Calculated properties

According to r2SCANh, hercynite (iron aluminate) has an enthalpy of formation of -2.83 eV per atom. Measurements on FeAl2O4 (Fd-3m) find a formation enthalpy of -470 kcal/mol (298 K).